Calculated properties

According to HSE06 with spin–orbit coupling, holes in MgGaAlS4 [I-4] has a Seebeck coefficient at 900 K and a carrier concentration of 1e+18 cm⁻³ of 868 μV/K, a Seebeck coefficient at 900 K and a carrier concentration of 1e+19 cm⁻³ of 669 μV/K, a Seebeck coefficient at 900 K and a carrier concentration of 1e+20 cm⁻³ of 471 μV/K and a Seebeck coefficient at 900 K and a carrier concentration of 1e+21 cm⁻³ of 272 μV/K.
At the r2SCAN+rVV10 and r2SCAN level, Cu<sub>2</sub>WSe<sub>4</sub> [P-42m, #111] shows a most intense Raman peak of 272 1/cm, a percentage of the total Raman spectral area in the strongest line of 48, an absolute Raman efficiency of the dominant peak of 3500 ×10⁻⁹ per cm per sr, a total Raman scattering efficiency S of 7300 ×10⁻⁹ per cm per sr and an average electronic contribution to the dielectric constant of 6.64.
According to r2SCAN+U, CoPt<sub>2</sub>O<sub>6</sub> [P-31m, #162] (calculated at 600 K) has a phonon frequency below which 50% of the heat is carried of 92 1/cm and a phonon frequency below which 90% of the heat is carried of 187 1/cm.
According to HSE06 with spin–orbit coupling, holes in KLa<sub>2</sub>NbO<sub>6</sub> [C2/m, #12] (remark: The holes are so heavy that they may hop rather than move in bands, which the calculation assumes) has a Seebeck coefficient at 600 K and a carrier concentration of 1e+18 cm⁻³ of 813 μV/K, a Seebeck coefficient at 600 K and a carrier concentration of 1e+19 cm⁻³ of 614 μV/K, a Seebeck coefficient at 600 K and a carrier concentration of 1e+20 cm⁻³ of 416 μV/K and a Seebeck coefficient at 600 K and a carrier concentration of 1e+21 cm⁻³ of 217 μV/K.
According to r²SCAN, RhIn<sub>3</sub> [P4<sub>2</sub>/mnm, #136] has a mean CLTE (1000 K) of 10.4 10⁻⁶/K and a mean CLTE (1300 K) of 10.5 10⁻⁶/K.
At the r²SCAN level, CaYCuSe<sub>3</sub> [Cmcm, #63] shows a total (electronic + ionic) dielectric constant of 16.6.
According to r2SCAN with spin–orbit coupling, electron transport in Li<sub>2</sub>C<sub>6</sub>H<sub>4</sub>O<sub>8</sub>S<sub>2</sub>·2H<sub>2</sub>O [P-1, #2] (remark: The electrons are so heavy that they may hop rather than move in bands, which the calculation assumes) has a Seebeck coefficient at room temperature and a carrier concentration of 1e+18 cm⁻³ of -700 μV/K, a Seebeck coefficient at room temperature and a carrier concentration of 1e+19 cm⁻³ of -502 μV/K, a Seebeck coefficient at room temperature and a carrier concentration of 1e+20 cm⁻³ of -304 μV/K and a Seebeck coefficient at room temperature and a carrier concentration of 1e+21 cm⁻³ of -108 μV/K.
According to r2SCAN with spin–orbit coupling, electron transport in Rb<sub>2</sub>UO<sub>2</sub>Cl<sub>4</sub>·2H<sub>2</sub>O [P-1, #2] (remark: The electrons are so heavy that they may hop rather than move in bands, which the calculation assumes) has a Seebeck coefficient at 600 K and a carrier concentration of 1e+18 cm⁻³ of -772 μV/K, a Seebeck coefficient at 600 K and a carrier concentration of 1e+19 cm⁻³ of -574 μV/K, a Seebeck coefficient at 600 K and a carrier concentration of 1e+20 cm⁻³ of -374 μV/K and a Seebeck coefficient at 600 K and a carrier concentration of 1e+21 cm⁻³ of -168 μV/K.
At the r2SCAN+rVV10 level, Ba<sub>4</sub>BiAsO [I4mm, #107] shows a Ba RMS displacement per axis at 298 K of 0.136 angstrom, a Bi RMS displacement per axis at 298 K of 0.113 angstrom, an As RMS displacement per axis at 298 K of 0.118 angstrom and an O RMS displacement per axis at 298 K of 0.112 angstrom.
At the r²SCAN level, Zn<sub>2</sub>SeS [P-4m2, #115] shows a highest LO frequency of the IR-active modes of 321 1/cm.
At the r²SCAN level, B19 MoRh [Pmma] shows a V/N of 14.5 Å³/atom.
According to r²SCAN, TaRhGe [F-43m, #216] (remark: signs depend on the cell's orientation) has a piezoelectric stress coefficient e<sub>14</sub> of 0.03 C/m².
According to r²SCAN, Cd<sub>3</sub>ZnTe<sub>4</sub> [P-43m, #215] has a bandgap temperature coefficient dE_g/dT at room temperature of -0.35 meV/K, a zero-point renormalization of the band gap of -46 meV, a total bandgap shift (zero-point + thermal) at room temperature of -127 meV, an E<sub>g</sub>(300 K) − E<sub>g</sub>(0 K) of -81 meV and an average electronic contribution to the dielectric constant of 7.60.
At the r²SCAN level, Ca<sub>3</sub>Si<sub>2</sub>P<sub>4</sub> [P2<sub>1</sub>/c, #14] shows a P a-axis RMS displacement at 298 K of 0.083 angstrom, an RMS atomic displacement (P, b axis, 298 K) of 0.087 angstrom and an rms displacement of P along c at 298 K of 0.084 angstrom.
At the r2SCAN with spin–orbit coupling level, holes in Y<sub>2</sub>MoO<sub>6</sub> [C2/c, #15] shows a Seebeck coefficient at room temperature and a carrier concentration of 1e+18 cm⁻³ of 658 μV/K, a Seebeck coefficient at room temperature and a carrier concentration of 1e+19 cm⁻³ of 459 μV/K, a Seebeck coefficient at room temperature and a carrier concentration of 1e+20 cm⁻³ of 258 μV/K and a Seebeck coefficient at room temperature and a carrier concentration of 1e+21 cm⁻³ of 41 μV/K.
At the r2SCAN+rVV10 level, PdF<sub>5</sub> [C2/c, #15] (remark: may be too low, without LO-TO splitting) shows a highest lattice vibrational frequency of 676 1/cm.